DFT results

1. aluminium nitride (AlN), aluminum-site calcium neighboring aluminum-site yttrium (Ca$_{\mathrm{Al}}$–Y$_{\mathrm{Al}}$), charge +1, spin 1, about Cs symmetry, nucleus: Al with 4 N at 1.85 to 1.90 Å, 1.9 Å from the atom with the most spin, mean of 2 alike: DD-PBE0 on HSE06 geometries ²⁷Al quadrupolar coupling constant 6.61 MHz, Voronoi spin population of the atom -0.005 electrons
2. polar orthorhombic (Pca21) Hf0.5Zr0.5O2 with Gd on 6.25% of the cation sites, Ge on 3.12% of the cation sites and compensating vacancies on 1.56% of the O sites, stress-free, one quasi-random Zr15Hf14Gd2GeO63 cell, single domain, axis 1 the long one and 3 along the polarization as counted from fluorite: r2SCAN+rVV10 (remark: not checked against measurements) second-order elastic constant C11 330 GPa, second-order elastic constant C22 386 GPa, second-order elastic constant C33 385 GPa, second-order elastic constant C23 129 GPa, second-order elastic constant C13 109 GPa, second-order elastic constant C12 136 GPa